Simulation summary

HSE06 hybrid DFT run on TiSn3S4Te4 [Cm] finished: calculated ε(lowest unoccupied) − ε(highest occupied) = 0.000 eV
HISS run on Li2ZrF6 [P-31m], (10-11) surface, 6.3 Å film finished: ionization energy = 12.46 eV
r2SCAN meta-GGA run on LaZn2GaAl [Imm2] finished: DOS near EF (about ±0.2 eV) = 0.273 states/eV per atom
DFT (PBEsol) run on Au5Ag4Zn4 [P-1], neutral Zn vacancy (V(Zn)), 26-atom supercell finished: DOS near EF (about ±0.4 eV) = 0.296 states/eV per atom
DFT-LDA run on Ti4VPd3 [P4/mmm], (110) face, 8.1 Å thick (remark: doubtful: it includes the strain energy of another functional's geometry) finished: surface energy per unit area = 2.34 J/m^2
PET-OMat-S (machine-learned potential) run on SrAu2AgAl2 [P-3m1] finished: E_f = -0.54 eV atom⁻¹
HSE12 run on NaSeAsS [Cc], neutral O at an interstitial site (O(i)), 32-atom supercell finished: calculated maximum gap around the Fermi energy = 1.904 eV, calculated ε(lowest unoccupied) − ε(highest occupied) = 1.904 eV
r2SCAN+D3(BJ)-ATM+SOC run on LaHCl2 [R3m] (remark: doubtful) finished: harmonic average of the effective mass of holes over crystal directions = 2.089 mₑ
DFT (PBEsol) run on PdZn3 [I4/mmm] finished: a-axis lattice constant = 3.773 Å, unit cell dimension c = 15.35 Å, ρ = 9.197 g/cc, mean nearest-neighbor separation = 2.668 Å, shortest interatomic distance = 2.668 Å
r2SCAN meta-GGA run on CsRb2YI6 [R3], Se-on-I substitution (Se(I)) (site 1 of 2), site fraction 1/18 finished: total spin moment ms of the cell = 1 μ_B, largest atomic spin magnetic moment = 0.542 μ_B
PBEsol+D3(BJ) run on SrB2SnS6 [P-1] finished: calculated energy gap = 1.15 eV
optPBE-vdW run on SrGe2 (strontium digermanide) [R-3m], (11-20) face, 6.2 Å thick (remark: doubtful: it includes the strain energy of another functional's geometry) finished: surface energy per unit area = 0.68 J/m^2
r2SCAN+rVV10 run on W2Mo [Cmmm] finished: DOS near EF (about ±0.4 eV) = 0.460 states/eV per atom
rVV10 run on Ga4Al4Se7S [P3m1], neutral Ga vacancy (site 4 of 4), 48-atom cell finished: calculated maximum gap around the Fermi energy = 0.761 eV, calculated ε(lowest unoccupied) − ε(highest occupied) = 0.000 eV
HSE06 hybrid DFT run on Cd5SSe3Te [R3m], (11-20) face, 8.6 Å thick finished: ionization energy = 6.13 eV
HSEsol run on MgZn2Al2 [I4/mmm], (100) face, 7.7 Å thick (remark: doubtful) finished: work function φ = 4.11 eV